Relaxed structures from a DFT study of these cases:
- the reaction YCl3(py)* + pyridine(g) → YCl3(py)2* (py = pyridine) at a top Y atom (originally bonded to 5 O) on bare bixbyite Y2O3(111)
- the reaction YCl3(py)2* + 3 H* (on O) → Y vacancy holding 3 H + YCl3(py)2(g) (py = pyridine) at a top Y atom (originally bonded to 5 O) on bare bixbyite Y2O3(111)
- the reaction Y* + 3 HCl(g) + 2 pyridine(g) → Y vacancy holding 3 H + YCl3(py)2(g) (py = pyridine) at a top Y atom (originally bonded to 5 O) on bare bixbyite Y2O3(111)
- the etch reaction 1/2 Y2O3(s) + 3 HCl(g) + 2 pyridine(g) → YCl3(py)2(g) + 1.5 H2O(g) (py = pyridine) of bulk Y2O3 (Ia-3)
- a top Y atom (originally bonded to 5 O) carrying 3 Cl and 1 py (the surface has 3 H on its O atoms; py = pyridine) on bare bixbyite Y2O3(111)
- a top Y atom (originally bonded to 5 O) carrying 3 Cl and 2 py (the surface has 3 H on its O atoms; py = pyridine) on bare bixbyite Y2O3(111)

They can include metastable forms and reference structures, such as a clean host or a free molecule. Learned potentials proposed many of the starting structures, and made any amorphous part.

A slab (C10Cl3H13N2O72Y48), relaxed in r2SCAN+rVV10 with the first 40 atoms held:
148
Lattice="14.9658 0 0 -7.4829 12.9608 0 0 0 27.5" pbc="T T F"
O -0.028 6.558 6
O -1.793 9.699 6
O 1.81 9.658 6
O 3.585 6.307 6.317
O -3.818 6.697 6.316
O 0.222 12.912 6.317
O 9.199 3.11 6.449
O 7.665 6.412 6.45
O 10.955 0.029 6.457
O 5.573 3.434 6.451
O 2.027 3.454 6.459
O 9.457 9.473 6.458
Y -0.003 8.639 6.75
Y 7.278 2.026 6.811
Y 9.565 5.29 6.811
Y 5.596 5.64 6.811
Y -1.866 5.791 6.893
Y 3.394 8.45 6.894
Y -1.538 11.675 6.894
Y 11.103 2.109 7.04
Y 3.754 2.286 7.041
Y 1.62 5.534 7.039
Y 7.582 8.562 7.041
Y -3.504 8.785 7.039
Y 1.873 11.597 7.039
Y 0.318 2.337 7.259
Y -5.621 11.512 7.259
Y 5.294 12.068 7.259
O 1.976 0.774 7.368
O 13.301 1.325 7.368
O 7.161 10.857 7.368
O 5.379 0.816 7.641
O 11.563 4.25 7.64
O 5.496 7.889 7.642
O -0.355 4.382 7.806
O 3.86 10.463 7.805
O -3.515 11.071 7.805
O -1.696 7.598 8.076
O 1.743 7.694 8.076
O -0.058 10.624 8.076
O 5.647 5.285 8.946
O 7.613 2.303 9.014
O 9.221 5.343 9.007
O 3.627 2.458 9.206
O 7.812 8.558 9.215
O 10.942 1.988 9.261
O 2.007 5.107 9.323
O 0.262 2.073 9.433
O -4.048 8.637 9.364
O -5.812 11.675 9.442
O 2.033 12.136 9.372
O 5.509 12.151 9.445
Y 5.588 1.305 9.825
Y 13.114 1.389 9.844
Y 11.136 4.27 9.76
Y 5.785 7.474 9.827
Y 2.124 0.892 9.886
Y 7.352 4.376 9.915
Y 7.198 10.647 9.859
Y 0.037 4.287 10.012
Y -3.745 10.785 10.015
Y 3.731 10.785 10.023
Y 3.924 4.463 10.189
Y 1.834 7.226 10.209
Y 9.388 7.279 10.239
Y -2.059 7.743 10.215
Y 0.255 10.87 10.231
Y 9.106 1.088 10.273
O -0.247 6.424 10.609
O 1.981 9.455 10.575
O -1.734 9.932 10.631
O 4.028 0.006 10.711
O -2.017 3.497 10.664
O 5.446 9.465 10.686
O 7.153 0.012 10.821
O -3.579 6.217 10.858
O 3.936 6.683 10.857
O 5.776 3.228 11.006
O 7.318 6.354 11.026
Cl 9.305 3.775 11.758
O 13.219 0.939 11.982
O 1.651 1.11 12.045
O 7.594 10.882 11.994
O 0.263 4.07 12.215
O -4.049 10.537 12.168
O 3.636 11.09 12.234
O 3.41 4.248 12.269
O 9.493 0.771 12.39
O 9.466 7.632 12.397
O 1.637 7.377 12.518
O -1.758 7.785 12.566
O 0.238 10.624 12.637
Y 2.166 9.515 12.784
Y -1.761 3.108 12.903
Y -0.166 6.153 12.857
Y -2.008 10.002 12.89
Y 5.597 9.929 12.996
Y -4 12.832 13.01
Y -0.064 12.856 13.05
Y 3.638 6.391 13.116
Y -3.559 6.696 13.109
Y 11.541 0.084 13.216
Y 5.417 3.289 13.181
Y 7.507 6.654 13.199
Y 7.509 12.812 13.157
Y 1.928 3.007 13.275
Y 9.169 9.803 13.305
O 7.225 2.057 13.581
O -2.069 5.174 13.611
O 5.681 5.461 13.598
O 3.992 8.509 13.558
O -2.02 12.085 13.593
O 3.807 1.95 13.81
O 11.426 2.22 13.834
O 7.241 8.648 13.76
O 5.725 11.874 14.02
O -5.692 11.877 14.06
Y 9.305 2.414 14.238
O -0.075 2.046 14.26
O -3.739 8.779 14.342
O 1.811 5.207 14.37
Cl 9.406 5.306 14.737
H -0.315 1.967 15.188
Cl 1.822 12.702 15.218
H 1.745 5.32 15.322
H -3.643 8.81 15.298
H 6.334 1.36 15.633
H 11.865 4.063 15.584
C 6.454 2.134 16.38
N 7.614 2.808 16.357
N 10.644 2.671 16.508
C 11.745 3.435 16.461
H 4.512 1.843 17.217
H 8.723 4.308 17.225
C 5.427 2.418 17.27
C 7.777 3.783 17.259
H -1.394 4.072 17.373
C 12.706 3.427 17.461
H 9.579 1.273 17.574
C 10.478 1.877 17.57
C 5.602 3.444 18.186
C 6.804 4.137 18.183
C 11.398 1.792 18.606
C 12.537 2.581 18.55
H 4.819 3.701 18.89
H 6.992 4.948 18.874
H 13.278 2.54 19.34
H 11.22 1.113 19.43

A slab (C10Cl3H13N2O72Y48), relaxed in r2SCAN+rVV10 with the first 40 atoms held:
148
Lattice="14.9658 0 0 -7.4829 12.9608 0 0 0 27.5" pbc="T T F"
O -0.028 6.558 6
O -1.793 9.699 6
O 1.81 9.658 6
O 3.585 6.307 6.317
O -3.818 6.697 6.316
O 0.222 12.912 6.317
O 9.199 3.11 6.449
O 7.665 6.412 6.45
O 10.955 0.029 6.457
O 5.573 3.434 6.451
O 2.027 3.454 6.459
O 9.457 9.473 6.458
Y -0.003 8.639 6.75
Y 7.278 2.026 6.811
Y 9.565 5.29 6.811
Y 5.596 5.64 6.811
Y -1.866 5.791 6.893
Y 3.394 8.45 6.894
Y -1.538 11.675 6.894
Y 11.103 2.109 7.04
Y 3.754 2.286 7.041
Y 1.62 5.534 7.039
Y 7.582 8.562 7.041
Y -3.504 8.785 7.039
Y 1.873 11.597 7.039
Y 0.318 2.337 7.259
Y -5.621 11.512 7.259
Y 5.294 12.068 7.259
O 1.976 0.774 7.368
O 13.301 1.325 7.368
O 7.161 10.857 7.368
O 5.379 0.816 7.641
O 11.563 4.25 7.64
O 5.496 7.889 7.642
O -0.355 4.382 7.806
O 3.86 10.463 7.805
O -3.515 11.071 7.805
O -1.696 7.598 8.076
O 1.743 7.694 8.076
O -0.058 10.624 8.076
O 5.647 5.285 8.946
O 7.613 2.303 9.014
O 9.221 5.342 9.007
O 3.627 2.458 9.205
O 7.813 8.559 9.214
O 10.942 1.988 9.261
O 2.007 5.107 9.324
O 0.262 2.072 9.433
O -4.048 8.637 9.363
O -5.811 11.675 9.442
O 2.033 12.136 9.373
O 5.509 12.15 9.444
Y 5.588 1.305 9.825
Y 13.114 1.388 9.844
Y 11.136 4.27 9.76
Y 5.784 7.474 9.827
Y 2.124 0.891 9.885
Y 7.351 4.376 9.915
Y 7.198 10.647 9.859
Y 0.037 4.286 10.012
Y -3.744 10.784 10.016
Y 3.732 10.785 10.023
Y 3.924 4.463 10.189
Y 1.834 7.227 10.209
Y 9.388 7.279 10.238
Y -2.059 7.742 10.215
Y 0.255 10.87 10.231
Y 9.106 1.089 10.275
O -0.247 6.423 10.608
O 1.98 9.455 10.575
O -1.734 9.931 10.632
O 4.028 0.006 10.711
O -2.017 3.496 10.663
O 5.446 9.465 10.686
O 7.153 0.012 10.822
O -3.579 6.217 10.857
O 3.936 6.683 10.857
O 5.775 3.228 11.006
O 7.317 6.353 11.025
Cl 9.306 3.776 11.759
O 13.22 0.938 11.982
O 1.65 1.108 12.044
O 7.596 10.882 11.994
O 0.262 4.068 12.214
O -4.048 10.537 12.169
O 3.636 11.09 12.234
O 3.409 4.248 12.27
O 9.493 0.773 12.394
O 9.466 7.632 12.395
O 1.636 7.378 12.518
O -1.758 7.784 12.566
O 0.237 10.625 12.636
Y 2.166 9.515 12.784
Y -1.76 3.107 12.902
Y -0.165 6.151 12.858
Y -2.007 10.001 12.89
Y 5.597 9.927 12.996
Y -4 12.831 13.009
Y -0.066 12.856 13.05
Y 3.638 6.391 13.116
Y -3.56 6.695 13.107
Y 11.544 0.083 13.217
Y 5.416 3.287 13.182
Y 7.506 6.654 13.199
Y 7.51 12.812 13.157
Y 1.927 3.005 13.275
Y 9.169 9.801 13.306
O 7.223 2.057 13.578
O -2.071 5.173 13.609
O 5.679 5.461 13.6
O 3.992 8.509 13.557
O -2.02 12.084 13.597
O 3.805 1.949 13.808
O 11.428 2.218 13.833
O 7.241 8.648 13.76
O 5.726 11.873 14.02
O -5.692 11.876 14.06
Y 9.306 2.409 14.234
O -0.075 2.045 14.26
O -3.74 8.777 14.341
O 1.806 5.206 14.37
Cl 9.402 5.306 14.733
H -0.315 1.963 15.187
Cl 1.822 12.7 15.219
H 1.738 5.314 15.322
H -3.646 8.807 15.297
H 11.859 4.077 15.564
H 6.396 1.257 15.66
C 6.482 2.054 16.387
N 7.613 2.774 16.354
C 11.744 3.454 16.445
N 10.644 2.69 16.502
H 4.55 1.7 17.225
C 7.729 3.778 17.231
H 8.653 4.341 17.188
C 5.44 2.314 17.266
H -1.388 4.094 17.339
C 12.712 3.451 17.437
H 9.586 1.297 17.581
C 10.484 1.902 17.569
C 6.735 4.117 18.137
C 5.564 3.373 18.154
C 12.549 2.613 18.533
C 11.411 1.824 18.6
H 4.767 3.612 18.848
H 6.881 4.955 18.806
H 13.294 2.577 19.32
H 11.238 1.151 19.429

A slab (C10Cl3H13N2O72Y48), relaxed in r2SCAN+rVV10 with the first 40 atoms held:
148
Lattice="14.9658 0 0 -7.4829 12.9608 0 0 0 27.5" pbc="T T F"
O -0.028 6.558 6
O -1.793 9.699 6
O 1.81 9.658 6
O 3.585 6.307 6.317
O -3.818 6.697 6.316
O 0.222 12.912 6.317
O 9.199 3.11 6.449
O 7.665 6.412 6.45
O 10.955 0.029 6.457
O 5.573 3.434 6.451
O 2.027 3.454 6.459
O 9.457 9.473 6.458
Y -0.003 8.639 6.75
Y 7.278 2.026 6.811
Y 9.565 5.29 6.811
Y 5.596 5.64 6.811
Y -1.866 5.791 6.893
Y 3.394 8.45 6.894
Y -1.538 11.675 6.894
Y 11.103 2.109 7.04
Y 3.754 2.286 7.041
Y 1.62 5.534 7.039
Y 7.582 8.562 7.041
Y -3.504 8.785 7.039
Y 1.873 11.597 7.039
Y 0.318 2.337 7.259
Y -5.621 11.512 7.259
Y 5.294 12.068 7.259
O 1.976 0.774 7.368
O 13.301 1.325 7.368
O 7.161 10.857 7.368
O 5.379 0.816 7.641
O 11.563 4.25 7.64
O 5.496 7.889 7.642
O -0.355 4.382 7.806
O 3.86 10.463 7.805
O -3.515 11.071 7.805
O -1.696 7.598 8.076
O 1.743 7.694 8.076
O -0.058 10.624 8.076
O 5.652 5.278 8.948
O 7.629 2.291 9.028
O 9.222 5.332 9.015
O 3.635 2.453 9.205
O 7.808 8.557 9.221
O 10.936 1.992 9.267
O 2.013 5.11 9.31
O 0.262 2.068 9.434
O -4.051 8.631 9.361
O -5.809 11.664 9.44
O 2.034 12.149 9.392
O 5.506 12.148 9.447
Y 5.588 1.302 9.826
Y 11.155 4.271 9.764
Y 5.78 7.471 9.826
Y 2.127 0.881 9.885
Y 13.106 1.389 9.85
Y 7.35 4.374 9.925
Y 7.2 10.652 9.882
Y 0.04 4.295 9.996
Y -3.748 10.78 10.014
Y 3.732 10.779 10.014
Y 3.915 4.457 10.198
Y 1.833 7.222 10.203
Y 9.384 7.276 10.243
Y -2.062 7.742 10.214
Y 0.252 10.866 10.229
Y 9.114 1.099 10.3
O -0.25 6.437 10.595
O 1.973 9.455 10.568
O -1.735 9.93 10.639
O -1.992 3.493 10.651
O 5.433 9.463 10.688
O -3.435 12.952 10.7
O 7.175 0.014 10.845
O -3.58 6.217 10.857
O 3.932 6.679 10.856
O 5.775 3.221 11.012
O 7.31 6.347 11.027
Cl 9.339 3.797 11.801
O 13.068 0.949 11.998
O 1.669 1.046 12.015
O 7.569 10.885 12.011
O 0.288 4.119 12.179
O -4.064 10.526 12.167
O 3.603 11.094 12.231
O 3.393 4.236 12.274
O 9.453 7.612 12.405
O 9.502 0.88 12.482
O 1.628 7.378 12.505
O -1.771 7.776 12.566
O 0.234 10.622 12.65
Y 2.155 9.491 12.777
Y -1.592 3.085 12.919
Y -0.17 6.16 12.857
Y -2.036 9.985 12.895
Y 5.602 9.923 12.996
Y -4.031 12.822 13.005
Y 3.614 6.373 13.118
Y -3.562 6.673 13.105
Y -0.104 12.822 13.055
Y 11.512 0.008 13.227
Y 5.327 3.294 13.173
Y 7.485 6.652 13.197
Y 1.832 2.946 13.319
Y 9.138 9.818 13.298
Y 7.49 12.904 13.272
O 3.981 8.505 13.549
O 7.157 2.04 13.584
O -2.073 5.147 13.608
O 5.658 5.457 13.604
O -2.035 12.069 13.604
O 3.767 1.926 13.822
O 7.225 8.641 13.77
O 5.678 11.855 14.042
O -0.07 2.04 14.056
O 11.474 2.191 14.129
O -5.705 11.87 14.077
Y 9.115 2.415 14.26
O -3.74 8.762 14.34
O 1.781 5.232 14.362
Cl 9.353 5.281 14.748
H 11.791 2.232 15.038
H 1.687 5.313 15.315
H -3.651 8.805 15.296
Cl 1.742 12.755 15.277
H 6.193 1.3 15.614
H 11.619 4.241 15.947
C 6.235 2.135 16.301
N 7.37 2.853 16.306
N 10.371 2.762 16.681
C 11.35 3.668 16.831
H 4.239 1.845 16.998
C 5.133 2.449 17.084
C 7.43 3.901 17.139
H 8.355 4.464 17.13
H 9.25 1.297 17.592
C 10.035 2.027 17.749
C 5.202 3.551 17.924
C 12.009 3.876 18.033
C 6.378 4.286 17.956
H -2.172 4.62 18.091
H 4.352 3.837 18.533
H 6.482 5.158 18.589
C 10.645 2.168 18.986
C 11.649 3.113 19.133
H 10.335 1.54 19.811
H 12.147 3.246 20.086

A molecule (C10Cl3H10N2Y), relaxed in r2SCAN+rVV10:
26
C10Cl3H10N2Y
Y -0.044 -0.028 0.02
Cl 1.546 1.605 1.033
Cl -1.917 -1.148 1.286
Cl 0.438 -0.422 -2.396
N 1.434 -1.905 0.652
C 2.693 -1.835 0.197
C 3.637 -2.812 0.46
C 3.265 -3.909 1.224
C 1.963 -3.986 1.697
C 1.078 -2.965 1.39
H 2.942 -0.961 -0.395
H 4.64 -2.709 0.07
H 3.979 -4.692 1.447
H 1.63 -4.823 2.297
H 0.051 -2.976 1.734
N -1.599 1.801 -0.556
C -2.871 1.905 -0.145
C -3.675 2.979 -0.488
C -3.147 3.985 -1.285
C -1.831 3.88 -1.713
C -1.093 2.775 -1.327
H -3.233 1.093 0.474
H -4.696 3.019 -0.132
H -3.751 4.838 -1.568
H -1.377 4.639 -2.336
H -0.062 2.652 -1.64
